First-principles data

- Ca2Pt4Al3Si [P-4m2], neutral Al-on-Pt antisite (site 1 of 3), 30-atom cell: PBEsol DOS within ~0.4 eV of EF 0.468 states/eV per atom
- Ba2CoO6U [Fm-3m, #225]: r²SCAN (remark: doubtful) DOS within ~0.4 eV of EF 0.454 states/eV per atom, spin polarization near the Fermi level -77.86 %
- IrMgP [Pnma, #62], V_P×, supercell of 24 atoms: r²SCAN DOS within ~0.4 eV of EF 0.247 states/eV per atom
- Bi3CN2Sc9 [P-3m1, #164]: r²SCAN+SOC DOS within ~0.4 eV of EF 0.777 states/eV per atom, E_mix (ref. Sc3BiN and Sc3BiC, both Pm-3m) -1.175 meV/atom
- GeIn2SnTe4 [P2/m, #10], Si_Ge, 1/4 substitution: SCAN+rVV10 DOS within ~0.4 eV of EF 0.401 states/eV per atom
- Ti5Sn3 [P63/mcm], Be substituting for Sn, 1 in 12: HSE06 DOS within ~0.4 eV of EF 0.492 states/eV per atom
- Ca3LaTi4O12 [Pm], N substituting for O (site 4 of 8), 1 in 24: r²SCAN DOS within ~0.4 eV of EF 0.167 states/eV per atom
- ordered In0.5Al0.5As [Amm2, #38], Pb_In (8-fold site), 1/12 substitution: PBEsol DOS within ~0.4 eV of EF 0.335 states/eV per atom
- Ag2La2SiSn [P3m1, #156]: HISS DOS within ~0.4 eV of EF 0.154 states/eV per atom
- Cr3Al [Pm-3n]: PBEsol DOS within ~0.4 eV of EF 0.649 states/eV per atom
- CaNb3O6 [Immm], Ta substituting for Nb (6-fold site), 1 in 12: PBEsol DOS within ~0.4 eV of EF 0.392 states/eV per atom
- NbSe4Te4W3 [P3m1, #156], V_Te× (site 3 of 4), supercell of 36 atoms: HISS DOS within ~0.4 eV of EF 0.121 states/eV per atom
- Ag5Pb2O6 [P-31m]: r²SCAN DOS within ~0.4 eV of EF 0.098 states/eV per atom
- NbTi3O8 [Cm], F substituting for O (site 3 of 8), 1 in 24: r²SCAN DOS within ~0.4 eV of EF 0.594 states/eV per atom
- Si3Y [I4/mmm, #139]: HSE06 DOS within ~0.4 eV of EF 0.297 states/eV per atom
- Hf2Ni4Si4Ti [Immm, #71], Ag_Ni, 1/12 substitution: rev-vdW-DF2 DOS within ~0.4 eV of EF 0.448 states/eV per atom